Computed values

formula  space group  case  functional  remark  result
beta-gallium oxide  -  substitutional S impurity at the O site, on the O site with 3 Ga neighbours at a mean 1.91 Å, net spin 0 μB at charge +4 and 1 μB at charge +3, in a metastable form at charge +4  DD-r2SCAN  it has rearranged away from the named sites; the same atoms are lower as another defect; a lower electronic state was found; one charge is never the lowest (negative U); one vibration describes it poorly; the host also self-traps holes; from an extrapolated curve; such barriers missed their lab check, and real ones can be far lower  non-radiative hole-capture barrier by Marcus theory, starting from charge state +3 0.04 eV
MgO  Fm-3m  Mn on Mg's site, net spin 3 μB at charge +2 and 4 μB at charge +1  DFT-HSE06  the carrier changes its orbital on the way; such barriers missed their lab check, and real ones can be far lower  Marcus electron-capture barrier, q = +2 1.72 eV; classical h⁺ capture barrier (CCD curve crossing, q_initial = +1) 0.00 eV; non-radiative hole-capture barrier by Marcus theory, starting from charge state +1 0.00 eV
bixbyite indium oxide  Ia-3, No. 206  substitutional N impurity at the O site, net spin 2 μB at charge +3 and 1 μB at charge +2  DFT-r2SCAN  the host also self-traps holes; from an extrapolated curve; such barriers missed their lab check, and real ones can be far lower  non-radiative hole-capture barrier by Marcus theory, starting from charge state +2 0.09 eV
zinc-blende InP  F-43m  Rh on In's site, net spin 1 μB at charge +1 and 2 μB at charge 0  DFT-HSE06  the spin is unsure; such barriers missed their lab check, and real ones can be far lower  Marcus electron-capture barrier, q = +1 0.59 eV; non-radiative hole-capture barrier by Marcus theory, starting from charge state 0 0.14 eV
wurtzite aluminum nitride  P6_3mc, No. 186  substitutional Na impurity at the Al site, net spin 1 μB at charge -1 and 0 μB at charge -2  DFT-HSE06  the carrier changes its orbital on the way; such barriers missed their lab check, and real ones can be far lower  non-radiative hole-capture barrier by Marcus theory, starting from charge state -2 0.43 eV
diamond cubic silicon  -  Au–Ge complex (Au_{Si}–Ge_{Si}), net spin 3 μB at charge 0 and 2 μB at charge -1, in a metastable form at charge -1  DD-r2SCAN  the spin is unsure; the pair isn't bound at some charges; such barriers missed their lab check, and real ones can be far lower  Marcus electron-capture barrier, q = 0 0.10 eV; non-radiative hole-capture barrier by Marcus theory, starting from charge state -1 0.63 eV
β-silicon nitride  P6_3/m, No. 176  substitutional Tc impurity at the Si site, net spin 0 μB at charge -1 and 1 μB at charge -2  DD-r2SCAN  a lower electronic state was found; the carrier changes its orbital on the way; such barriers missed their lab check, and real ones can be far lower  Marcus electron-capture barrier, q = -1 0.20 eV
anatase titanium dioxide  I4_1/amd, No. 141  substitutional Zn impurity at the Ti site, net spin 1 μB at charge -1 and 0 μB at charge -2  DFT-HSE06  one charge is never the lowest (negative U); from an extrapolated curve; such barriers missed their lab check, and real ones can be far lower  Marcus electron-capture barrier, q = -1 0.26 eV
ordered Hf0.5Zr0.5O2  Pc, No. 7  W–H complex (W_{Hf}–H_{i}), net spin 2 μB at charge +1 and 1 μB at charge 0, in a metastable form at charge 0  DD-r2SCAN  a lower electronic state was found; such barriers missed their lab check, and real ones can be far lower  Marcus electron-capture barrier, q = +1 0.00 eV
zircon (ZrSiO4)  -  vacancy on the Zr sublattice, net spin 1 μB at charge -3 and 0 μB at charge -4  DFT-r2SCAN  one charge is never the lowest (negative U); the carrier changes its orbital on the way; such barriers missed their lab check, and real ones can be far lower  non-radiative hole-capture barrier by Marcus theory, starting from charge state -4 0.10 eV
zincite (zinc oxide)  -  substitutional C impurity at the O site, net spin 3 μB at charge +1 and 2 μB at charge 0  HISS  one charge is never the lowest (negative U); the carrier changes its orbital on the way; such barriers missed their lab check, and real ones can be far lower  Marcus electron-capture barrier, q = +1 0.10 eV; classical h⁺ capture barrier (CCD curve crossing, q_initial = 0) 0.33 eV; non-radiative hole-capture barrier by Marcus theory, starting from charge state 0 0.22 eV
cubic gallium arsenide  -  Be–vacancy complex (Be_{Ga}–V_{Ga}), net spin 0 μB at charge 0 and 1 μB at charge -1, in a metastable form at charge -1  DD-r2SCAN  the same atoms are lower as another defect; the spin is unsure; may be a broken-symmetry spin state; from an extrapolated curve; such barriers missed their lab check, and real ones can be far lower  Marcus electron-capture barrier, q = 0 0.84 eV; classical h⁺ capture barrier (CCD curve crossing, q_initial = -1) 0.07 eV; non-radiative hole-capture barrier by Marcus theory, starting from charge state -1 0.03 eV